tetragonal TaO2(100) on a trigonal SrMg2Bi2(0001) substrate
functional: r2SCAN+rVV10
remark: this method failed a lab check: work of separation
work of separation: 0.98 J/m²

PbTiO3/PbHfO3, strained to PrScO3 (001)
functional: a dielectric-dependent hybrid + SOC
remark: this method failed a lab check: barrier for electrons
electron barrier from the first layer into the second: 0.861 eV